Computed values

## hexagonal VTa2N3 (P-62m, hexagonal)
PBEsol results
N(E) within ~0.2 eV of E_F: 0.207 states/eV per atom

## Na2TaNbO6 (R3), +2% biaxial strain in the (0001) plane, other dimensions held
PBE results
strain energy: 8.911 meV atom⁻¹
mean in-plane stress (negative in compression): 5.516 GPa

## zinc-blende AlP, +1.6% biaxial strain parallel to (001), zero out-of-plane strain
r2SCAN results
orientationally averaged effective hole mass (harmonic average): 0.418 m0
strain energy: 6.522 meV atom⁻¹
mean in-plane stress (negative in compression): 3.095 GPa

## monoclinic Ni2CoRuB4 (Pm, monoclinic)
PBE results
average distance from the Ru site to its 7 nearest neighbors: 2.203 Å